First-principles data

HSE06 ΔSCF on r2SCAN+rVV10 geometries run on α-cristobalite SiO2(101) slab terminated by 2.4 Me3SiO and 2.4 OH groups per nm² of surface, Sn atom (bonded to 4 Cl, and to O of the surface) of intact adsorbed SnCl4, adsorbed at an areal density of 0.61/nm² (remark: its lab check passed, but had no case like this; one of several forms of this termination; its calibration, in a metal, may not carry over; less sure, as electrons probably drifted into a level that the hole pulls down) finished: Sn 3d5/2 core ionization energy (relative to the vacuum level of the surface with no adsorbate, calibrated using one experimental peak) = 493.33 eV
r2SCAN ΔSCF on r2SCAN+rVV10 geometries run on hydroxylated rutile SnO2(110) with 4.7 terminal and 4.7 bridging OH per nm², surface Sn atom (bonded to 5 O, and to O of the adsorbate; 1.9 Å below the adsorbate-free surface's top heavy atom) beside the adsorbed product of the step OH* + AcOH → OAc* + H2O, adsorbed at an areal density of 0.78/nm² (remark: its lab check passed, but had no case like this; its calibration, in a metal, may not carry over; the product may have lower forms) finished: Sn 3d5/2 core ionization energy (relative to the vacuum level of the surface with no adsorbate, calibrated using one experimental peak) = 492.35 eV
HSE06 ΔSCF on r2SCAN+rVV10 geometries run on bare (100)-oriented germanium surface with asymmetric dimers in a primitive (2×2) pattern, Sn atom (in C6H18N3Sn; bonded to 3 N) of reacted Sn(NMe2)4 (split into C6H18N3Sn (on Ge) and C2H6N (on Ge)), adsorbed at an areal density of 0.78/nm² (remark: its lab check passed, but had no case like this; its calibration, in a metal, may not carry over; other products may be lower) finished: Sn 3d5/2 core ionization energy (relative to the vacuum level of the surface with no adsorbate, calibrated using one experimental peak) = 490.99 eV
PBEsol ΔSCF on r2SCAN+rVV10 geometries run on Si(100)-(2×1), with one OH and one H on each dimer, and every OH on the same side of the row, Sn atom (in Cl3Sn; bonded to 3 Cl, and to Si of the surface) of reacted SnCl4 (split into Cl3Sn (on Si) and Cl (on Si)), coverage 0.85 per nm² (remark: its lab check passed, but had no case like this; the surface is metastable, as it has a lower form; its calibration, in a metal, may not carry over; other products may be lower; less sure, as electrons probably drifted into a level that the hole pulls down) finished: Sn 3d5/2 core ionization energy (relative to the vacuum level of the surface with no adsorbate, calibrated using one experimental peak) = 491.31 eV